r²SCAN+rVV10//rev-vdW-DF2 gives Al(N(CH<sub>3</sub>)<sub>2</sub>)F on the Al-terminated NiAl(100) surface (remark: the same calculation in rev-vdW-DF2 missed its lab check) a formation energy with Al(s), CH<sub>4</sub>(g), NH<sub>3</sub>(g), HF(g) and H<sub>2</sub>(g) as reference species of -1.78 eV.
r²SCAN-D4//ωB97X-D3(BJ) gives the gas-phase ligand exchange Ir(EtCp)(CO)2 + AlCl3 → IrCl(CO)2 + Al(EtCp)Cl2 (remark: not checked against measurements) a H(products) − H(reactants) at 298 K of 133.3 kJ mol⁻¹.
r2SCAN meta-GGA predicts that the complex formed by a Sr substitutional on La and a Hf substitutional on La in A-La<sub>2</sub>O<sub>3</sub> (charge 0, on the O site with 4 La at 2.37 to 2.45 Å, atom: Hf with 6 O at 2.08 to 2.20 Å, part of the defect) has a Hf Bader charge q (ground state) of 2.59 e.
DD-RSH-CAM predicts that a vanadium substitutional on Ga in CuAu-ordered AlGaAs<sub>2</sub> (ordered phase of the alloy) (remark: this method missed its lab check on levels) has a ZPL energy for hole capture by the -1 charge state of 1.30 eV, a reorganization energy for hole capture by the q = -1 defect of 0.23 eV, an average vibrational quantum for hole capture by a center of charge -1 of 28 meV, a lower-bound Huang-Rhys factor for capture of a hole by the defect with charge -1 of 8.2, a ΔE<sub>b</sub> (classical, nonradiative hole capture, q = -1) of 1.29 eV and a PL peak position for radiative hole capture by the -1 charge state of 1.08 eV.